Computed values

Q: What does r2SCAN give for an ordered alloy formed by replacing 1 out of every 16 Cu atoms with Se in Cu in Fm-3m (Cu15Se (charge state 0, space group Im-3m)) (remark: good to about 1 Å³)?
A: The misfit volume per Se solute atom with respect to the pure host is 7.8 Å^3.